Computed values

crystal  symmetry  case  theory  remark  result
L10 FeNi  P4/mmm  (101)-oriented surface, thickness t = 4.1 Å  DFT-PBE  -  net magnetization 1.75 μB per atom
monoclinic molybdenum rhenium sulfide (MoReS₄)  Pm  freestanding sheet, 3 ML  PBE+D3(BJ)  -  DOS within ~0.2 eV of EF 0.472 states/eV per atom
rhombohedral CFeSe₃  R3̄c  -  DFT-PBEsol  -  DOS within ~0.4 eV of EF 0.530 states/eV per atom; spin polarisation of the electronic states near the Fermi level 9.14 %; largest atomic spin magnetic moment 1.378 Bohr magnetons
orthorhombic silver lithium sulfide (AgLiS)  Cmcm  -  PBE0@PBE  -  theoretical direct gap Eg,dir 3.536 eV
rhombohedral InSbTe₃  R3m  freestanding sheet, 1-layer slab  PBE+D4  doubtful: it includes the strain energy of another functional's geometry  E_form -0.10 eV per atom
orthorhombic CoNiCu intermetallic  Imm2  -  DFT-PBE  -  theoretical bandgap 0.00 eV
γ′-Co₃Ta  -  substitutional Zr impurity at the Ta site, substituted fraction x = 1/8  DFT-PBEsol  -  lattice constant a 3.598 Å; average of the 12 shortest interatomic distances from the doping site 2.580 Å; ΔV/V (per-atom volumes) 0.739 %
CaC2-II  C2/c  (010) surface, 6.1 Å film  DFT-PBEsol  -  EA 3.23 eV
ZrPtGe2  Pmma  -  MACE-MPA-0 (machine-learned potential)  -  cell volume per atom 17.7 Å3/atom
monoclinic S₂Se₃Sn₃Te  Cm  freestanding sheet, 2 ML  PBE+D3(BJ)  -  energy of cleavage 0.35 J/m2
tetragonal lanthanum ruthenium phosphide (LaRu₂P₂)  I4/mmm  (101)-oriented surface, thickness t = 7.5 Å  DFT-PBEsol  -  specific surface energy 1.76 J/m2
Ga2AlSb3  Imm2  (100) surface, 6.5 Å film  PET-MAD-S 1.6 (machine-learned potential)  -  specific surface energy 0.62 J/m2